the RPA on the volume (on r²SCAN's orbitals) run on Mg2TaN3 in Cmc21 finished: RPA equilibrium volume = 13.15 A^3/atom
HSE06 hybrid DFT run on S in R-3 finished: theoretical smallest direct gap = 3.05 eV
r²SCAN+U+rVV10 run on LiMo2O4 in Imma finished: bulk elastic modulus = 92 GPa
r²SCAN+rVV10 run on tsumoite (bismuth monotelluride) finished: bulk elastic modulus = 32 GPa
r²SCAN+U run on Bi3FeO7 in P21 finished: bulk elastic modulus = 102 GPa
r²SCAN+rVV10 run on bismuth in C2/m finished: magnetic moment = 0.00 μ_B/atom
PBEsol+DMFT at 600 K, paramagnetic run on Ti8N5 in P-4m2 finished: DMFT quasiparticle mass enhancement m*/mb = 1.21, Sommerfeld coefficient γ per formula unit from DMFT = 19.3 mJ/(mol K²), instantaneous local moment (DFT+DMFT) = 1.57 μ_B, DMFT local moment m_loc on long timescales = 0.18 μ_B, DMFT spectral gap in the paramagnetic state = 0.0 eV
HSE06 hybrid DFT run on murdochite-type Ni6MnO8 finished: theoretical band gap Eg = 3.57 eV
r2SCAN meta-GGA run on B27 YCu finished: modulus of rigidity = 25 GPa, E-modulus = 67 GPa
G₀W₀@HSE06 run on Ba4BiInO8 in Cmmm finished: lowest direct HSE06+G0W0 bandgap = 3.64 eV, minimum direct gap minus fundamental gap (G0W0 on HSE06) = 0.35 eV
r²SCAN+rVV10 run on Pb4Te3Se in P2/c finished: magnetic moment = 0.00 μ_B/atom
HSE06 hybrid DFT run on magnesium selenate in Pnma finished: theoretical band gap Eg = 5.63 eV
r2SCAN meta-GGA run on Er6Cu16Al7 in Fm-3m finished: formation energy per atom = -0.41 eV atom⁻¹
r2SCAN meta-GGA run on Ru3IrO8 in Immm finished: maximum magnetic moment on an individual atom = 0.66 μ_B, Js = 0.05 T, absolute value of the spin polarization at EF = 6 %, E(lowest non-FM order) − E(FM) = -11 meV per magnetic atom
r2SCAN meta-GGA run on Ti4Ir3 in P-1 finished: theoretical band gap Eg = 0.00 eV
r2SCAN meta-GGA run on OsAsP in P2/m finished: first-step O2 uptake by mass = 13.5 %